First-principles data

rev-vdW-DF2 run on reaction AlI3* → AlI2* + I* on Al-terminated θ-CuAl2(001) precovered with 2.2 dmap per nm², 1.83 nm² cell, dmap: 1-dimethylamino-2-propoxide (remark: this method missed its lab check on clean surfaces' barriers; the surface itself rearranges; the clean surface's cell may differ in width; the clean surface's value is doubtful) finished: transition-state energy relative to that on the clean surface, both referenced to the gas phase = 0.15 eV